Calculated properties

We ran r2SCAN + T-matrix and Boltzmann transport on a vanadium dopant on a Ga site in beta-Ga₂O₃ (q = +2 defects on Ga(oct) sites at 1E20/cm³, excl. free-carrier scattering, directional avg.) (remark: this method missed its lab check on dopants that give free carriers; the change in the bonds probably reaches beyond the atoms calculated) and found that its lattice thermal conductivity κL at room temperature in the mass-only approximation for defect scattering is 18.6 W m-1 K-1. We ran PBEsol (partly with r2SCAN force constants) + T-matrix and Boltzmann transport on Mn_Si in 4H-CSi in P6₃mc (4H structure, k site of the Si sublattice, defect charge -1, 4 unpaired spins, 1E20 defects/cm3, scattering by free electrons and holes omitted, mean over crystal directions) (remark: the same calculation in r2SCAN missed its lab check on dopants that give free carriers; the defect's scattering is probably a little low; leaves out scattering by the defect's spin or reorientation; rough, as its electronic state depends on the k-points; rough, as an atom is too loosely held to be harmonic; sensitive to a small gap between the defect's levels) and found that its κph at room temperature for a 20 nm phonon-boundary scattering length is 21.6 W m-1 K-1, its κph at room temperature for a 100 nm phonon-boundary scattering length is 40.2 W m-1 K-1 and its κph at room temperature for a 1000 nm phonon-boundary scattering length is 59.7 W m-1 K-1. When Ta on Al's site in zinc-blende AlP in F-43m (charge +2, no free-carrier scattering, 1e20 defects/cm³) is calculated with HSE06 (partly with r2SCAN force constants) + T-matrix and Boltzmann transport (remark: the same calculation in r2SCAN missed its lab check on dopants that give free carriers; the defect's scattering is probably a little low; from a small supercell, whose images affect the defect strongly), the lattice thermal conductivity at room temperature with defect scattering from force-constant changes only is 61.6 W m-1 K-1. We ran PBEsol (partly with r2SCAN force constants) + T-matrix and Boltzmann transport on Ta on Al's site in α-Al2O3 in R-3c (neutral, 2 unpaired electrons, 1e20 defects/cm³, averaged over directions) (remark: the same calculation in r2SCAN missed its lab check; leaves out scattering by the defect's spin or reorientation; may not be converged in the phonon mesh; sensitive to a small gap between the defect's levels) and found that its κph at room temperature for a 20 nm phonon-boundary scattering length is 10.0 W m-1 K-1, its κph at room temperature for a 100 nm phonon-boundary scattering length is 14.3 W m-1 K-1 and its κph at room temperature for a 1000 nm phonon-boundary scattering length is 19.2 W m-1 K-1. When N_O in monoclinic HfO₂ (threefold-coordinated O site, charge state +4, 1 unpaired electron, N relaxed off-site into an interstitial–vacancy-like geometry, free-carrier scattering excluded, averaged over directions) is calculated with PBEsol (partly with r2SCAN force constants) + T-matrix and Boltzmann transport (remark: the same calculation in r2SCAN missed its lab check on dopants that give free carriers; the defect's scattering is probably a little low; leaves out scattering by the defect's spin or reorientation; the host's anharmonic force constants fit less well than usual), the κph (T = 300 K, n_def = 1 × 10¹⁷ cm⁻³) is 13.1 W m-1 K-1, the phonon heat conductivity for 1 × 10¹⁸ defects per cubic centimetre at room temperature is 13.1 W m-1 K-1, the phonon thermal conductivity at room temperature and a defect density of 1 × 10¹⁹ cm⁻³ is 12.5 W m-1 K-1, the phonon thermal conductivity at room temperature and a defect density of 1 × 10²⁰ cm⁻³ is 9.53 W m-1 K-1 and the lattice thermal conductivity at room temperature for a defect concentration of 1 × 10²¹ cm⁻³ is 4.55 W m-1 K-1. We ran HSE06 (partly with r2SCAN force constants) + T-matrix and Boltzmann transport on Coᵢ in zinc-blende AsGa (1 × 10^20 defects per cm^3, each with charge +1 and 2 unpaired electrons, no phonon scattering by free carriers) (remark: the same calculation in r2SCAN missed its lab check on dopants that give free carriers; the defect's scattering is probably a little low; leaves out scattering by the defect's spin or reorientation) and found that its κph at room temperature for a 20 nm phonon-boundary scattering length is 6.45 W m-1 K-1, its κph at room temperature for a 100 nm phonon-boundary scattering length is 13.8 W m-1 K-1 and its κph at room temperature for a 1000 nm phonon-boundary scattering length is 25.4 W m-1 K-1. When Feᵢ in wurtzite GaN (orientation-averaged, defect charge +1, spin moment 3 μB, concentration 1·10²⁰ cm⁻³, neglecting scattering by free electrons and holes) is calculated with PBEsol (partly with r2SCAN force constants) + T-matrix and Boltzmann transport (remark: the same calculation in r2SCAN missed its lab check on dopants that give free carriers; the defect's scattering is probably a little low; leaves out scattering by the defect's spin or reorientation), the κph at room temperature for a 20 nm phonon-boundary scattering length is 14.0 W m-1 K-1, the κph at room temperature for a 100 nm phonon-boundary scattering length is 27.3 W m-1 K-1 and the κph at room temperature for a 1000 nm phonon-boundary scattering length is 48.2 W m-1 K-1. We ran PBEsol (partly with r2SCAN force constants) + T-matrix and Boltzmann transport on B on P's site in zinc-blende InP in F-43m (neutral, 2 unpaired electrons) (remark: the same calculation in r2SCAN missed its lab check; leaves out scattering by the defect's spin or reorientation; rough, as it's largely extrapolated to long waves; rough, as its electronic state depends on the k-points; sensitive to a small gap between the defect's levels) and found that its lattice thermal conductivity at room temperature for a defect concentration of 1 × 10²¹ cm⁻³ is 9.34 W m-1 K-1. We ran PBEsol (partly with r2SCAN force constants) + T-matrix and Boltzmann transport on Co_Sn in tetragonal rutile O₂Sn (charge state 0, 1 unpaired electron, isotropic average) (remark: the same calculation in r2SCAN missed its lab check; leaves out scattering by the defect's spin or reorientation; sensitive to a small gap between the defect's levels) and found that its κph (T = 300 K, n_def = 1 × 10¹⁷ cm⁻³) is 38.4 W m-1 K-1, its phonon heat conductivity for 1 × 10¹⁸ defects per cubic centimetre at room temperature is 38.3 W m-1 K-1, its phonon thermal conductivity at room temperature and a defect density of 1 × 10¹⁹ cm⁻³ is 37.4 W m-1 K-1, its phonon thermal conductivity at room temperature and a defect density of 1 × 10²⁰ cm⁻³ is 31.7 W m-1 K-1 and its lattice thermal conductivity at room temperature for a defect concentration of 1 × 10²¹ cm⁻³ is 18.0 W m-1 K-1. When Ti on Al's site in AlSb in F-43m (charge -1, 2 unpaired electrons, no free-carrier scattering, 1e20 defects/cm³) is calculated with PBEsol (partly with r2SCAN force constants) + T-matrix and Boltzmann transport (remark: the same calculation in r2SCAN missed its lab check on dopants that give free carriers; the defect's scattering is probably a little low; leaves out scattering by the defect's spin or reorientation), the lattice thermal conductivity at room temperature with defect scattering from force-constant changes only is 22.2 W m-1 K-1.